When a (210)-oriented surface of GaLiSiO4 (Pna21, orthorhombic) (top layer O, then GaO) is calculated with r2SCAN, the displacement of surface oxygen atoms away from the middle of the slab is -0.20 Å. When a (10-10)-oriented surface of Cr5Si3B (P63/mcm, hexagonal) (top layer Si, then Cr) is calculated with r2SCAN, the displacement of surface silicon atoms away from the middle of the slab is 0.03 Å. When the (131) surface of ScHf2Zr3N6 (C2/m) (ending in ScHf2Zr3N6 over ScHf2Zr3N6) is calculated with r2SCAN, the displacement of surface nitrogen atoms away from the middle of the slab is 0.04 Å, the displacement of surface zirconium atoms away from the middle of the slab is -0.11 Å, the displacement of surface hafnium atoms away from the middle of the slab is -0.12 Å and the displacement of surface scandium atoms away from the middle of the slab is -0.06 Å. When a (110)-oriented surface of BeNaB3O6 (Pna21, orthorhombic) (top layer O, then Na) is calculated with r2SCAN, the displacement of surface oxygen atoms away from the middle of the slab is -0.89 Å. We ran r2SCAN on the (110) surface of La2Ni2In (Pbam) (ending in In over Ni) and found that its displacement of surface indium atoms away from the middle of the slab is -0.04 Å. When a (110)-oriented surface of ZrGe2O6 (C2/c, monoclinic) (top layer O, then O and Zr) is calculated with r2SCAN, the displacement of surface oxygen atoms away from the middle of the slab is 0.14 Å. When a (10-11)-oriented surface of Fe2Mo Laves phase (P63/mmc, hexagonal) (top layer a half layer of Fe, then 2 Fe) is calculated with r2SCAN, the displacement of surface iron atoms away from the middle of the slab is -0.26 Å. We ran r2SCAN+rVV10 on the (01-1) surface of C18H36La2O18S6 (P-1) (ending in H (out of CH2) over H (out of H2S), half a plane of H, HS (out of H2S), O, CH (out of CH2) and CO) and found that its displacement of surface hydrogen atoms away from the middle of the slab is 0.06 Å.